the study of doping limits (r²SCAN+rVV10, against HSE06's band edges) predicts that SnSb4Te7 (P-3m1, No. 164) has a Fermi-level limit for hole doping, measured upward from the top of the valence band of -0.24 eV and a CBM energy minus n-type Fermi-level pinning energy of 0.39 eV.